According to r²SCAN, TiCa3OS4 (P4/mmm) has a net spin moment of 0.0 Bohr magnetons per atom.
At the r²SCAN+U level, Ti5Fe5KF36 (P2/m) (remark: the magnetic order is undecided) shows a maximum local moment m_max of 4.05 μ_B, a Js of 0.08 T and a min(E_non-FM) − EFM of -41 meV per magnetic atom.
According to r²SCANh, CsInSiO4 (R-3) has an atomic volume of 20 Å³/atom.
According to r²SCAN, Ge2TcO6 (P-31m) has a compression modulus of 251 GPa.
At the r²SCAN level, ScCa3 (I-43m) shows a net spin moment of 0.2 Bohr magnetons per atom.
According to r²SCAN+rVV10, CrAlCoBSe6 (P1) (remark: the magnetic order is undecided) has a net spin moment of 0.2 Bohr magnetons per atom.
According to r²SCAN, Ti6Cr6SnGe5 (P-6) has a maximum local moment m_max of 2.62 μ_B, a Js of 0.44 T, a magnitude of the spin polarisation P at the Fermi energy of 9 % and a min(E_non-FM) − EFM of 129 meV per magnetic atom.
At the r²SCAN, at 300 K with vibrations level, Tc3Li6N6HF2 (P63/mcm) shows an equilibrium volume at 300 K (r2SCAN + phonons) of 8.81 Å³/atom.
At the HSE06+D3 level, W2TiO7 (P-1) (remark: the magnetic order is undecided) shows a maximum local moment m_max of 0.85 μ_B, a Js of 0.21 T and a min(E_non-FM) − EFM of 0.0 meV per magnetic atom.
According to r²SCAN+rVV10, RuBiF7 (P1) has a theoretical density of 6.18 g/cm³, an energy relative to the most stable decomposition products of 36 meV per atom and an E_coh per atom of 3.95 eV atom⁻¹.
At the r²SCAN level, AlIn5O4 (P-3m1) shows a theoretical density of 6.69 g/cm³, an energy relative to the most stable decomposition products of 31 meV per atom, an E_coh per atom of 4.26 eV atom⁻¹ and a DOS(EF) of 0.14 per eV per atom.
According to r²SCAN, Mg2Y2BaC3 (Pm) has a ΔHf of -0.2 eV atom⁻¹.
At the r²SCAN level, the (21-31) Ti2Hf surface (P6/mmm) shows a surface energy per unit area of 2.2 J/m^2.
According to r²SCAN+rVV10, BiGa3O6 (P63/mmc) has a theoretical density of 8.24 g/cm³, an energy relative to the most stable decomposition products of 305 meV per atom and an E_coh per atom of 4.53 eV atom⁻¹.
According to r²SCAN, IrIn2O5 (P2/m) has a maximum local moment m_max of 0.59 μ_B, a Js of 0.04 T, a magnitude of the spin polarisation P at the Fermi energy of 32 % and a min(E_non-FM) − EFM of -28 meV per magnetic atom.
At the r²SCAN+rVV10 level, MnNH·NH3 (P21/c) shows a maximum local moment m_max of 3.54 μ_B, a Js of 0.00 T and a min(E_non-FM) − EFM of -688 meV per magnetic atom.
At the r²SCANh level, indium orthovanadate (InVO4) (Pnma) shows a net spin moment of 0.0 Bohr magnetons per atom.
At the r²SCAN level, NiMn3BaAs3 (P4/nmm) shows a net spin moment of 0.0 Bohr magnetons per atom.
At the r²SCAN level, Hf2Au2O5 (P4/mbm) shows an atomic volume of 14 Å³/atom.
At the r²SCAN level, Li4CoFeS4 (Cm) shows a ΔHf of -1.1 eV atom⁻¹.
At the HSE level, Ca3LaHfTa3O14 (R-3m) shows a calculated electronic band gap of 4.3 eV.
At the r²SCAN level, Zn3Hf (Cmcm) shows a theoretical density of 9.93 g/cm³, an energy relative to the most stable decomposition products of 11 meV per atom and a DOS(EF) of 0.30 per eV per atom.
At the a learned potential, on a structure that the potential relaxed and DFT didn't level, MgAuAl4 (Cmcm) shows an equilibrium volume V0 from ML force field relaxation only (no DFT relaxation) of 18.03 Å³/atom, a ΔEf with both energy and relaxation from an ML potential instead of DFT of -0.179 eV atom⁻¹ and a ΔE_MLIP vs. competing phases (MLIP-relaxed, not DFT-relaxed) of 78 meV per atom.
According to r²SCAN, Ni3Hf (P63/mmc) has an atomic volume of 13 Å³/atom.
At the r²SCAN level, PtRh2Cr (P4/mmm) shows a maximum local moment m_max of 2.93 μ_B, a Js of 0.00 T, a magnitude of the spin polarisation P at the Fermi energy of 0.00 % and a min(E_non-FM) − EFM of -34 meV per magnetic atom.
At the r²SCAN level, IrSi2 (Fm-3m) shows a calculated electronic band gap of 0.0 eV.
At the r²SCAN+U+rVV10 level, CuCoO5As (Pnma) shows a ΔHf of -1.2 eV atom⁻¹.
At the r²SCAN level, B2 nickel monoaluminide shows a theoretical density of 6.06 g/cm³, an energy relative to the most stable decomposition products of -57 meV per atom, an E_coh per atom of 4.80 eV atom⁻¹ and a DOS(EF) of 0.39 per eV per atom. As measured, it has a density of 5.86 g/cm³.
According to r²SCAN, the (101) PtFeSi surface (Pnma) has a surface energy per unit area of 1.7 J/m^2.
According to r²SCAN+rVV10, SrSiN2 (P21/c) has an elastic shear modulus of 39 GPa and a modulus of elasticity in tension of 104 GPa.
According to r²SCAN+rVV10, Mn2(CN2)S2 (C2/m) has a net spin moment of 0.0 Bohr magnetons per atom.
According to r²SCAN, MoZn3O6 (R3) has an atomic volume of 11 Å³/atom.